DFT results

Q: What does r2SCAN+D3(BJ) give for neutral Vac_{Si} in ZrSiC2 (space group R3m, no. 160) (64-atom cell)?
A: The calculated largest energy gap near the Fermi level is 0.871 eV and the calculated electronic gap between occupied and empty levels is 0.063 eV.

Task: estimate the PBEsol result for neutral Vac_{N} (site 2 of 2) in β-Ge3N4 (28-atom cell) (remark: doubtful: the moment doesn't fit the electron count, so bands are partly filled on this k-mesh).
Answer: calculated largest energy gap near the Fermi level 1.403 eV and calculated electronic gap between occupied and empty levels 0.000 eV